First-principles data

At the r2SCAN level, SrLa2CuO5 [P4/mbm, tetragonal] shows an average volume per atom of 14.8 Å^3/atom. According to r2SCAN, W2NiC2 [Fmm2, orthorhombic] (remark: the magnetic order is undecided) has a maximum local magnetic moment of 0.70 Bohr magnetons, a Js of 0.07 T, a magnitude of the spin polarisation of the Fermi-level density of states of 16 % and an energy of the lowest non-ferromagnetic order relative to the ferromagnetic state of 0.0 meV per magnetic atom. According to HSE06, Hg3As4O12Br2 [P-1] has a calculated band gap Eg of 2.61 eV. According to r2SCAN+rVV10, Ag4MnO3S [P-1, triclinic] has a D_calc of 7.26 g cm⁻³, a formation energy ΔEcp relative to the most competing phases of 84 meV/atom, a cohesive energy of 3.96 eV/atom and a density of states at the Fermi energy of 0.12 per eV per atom.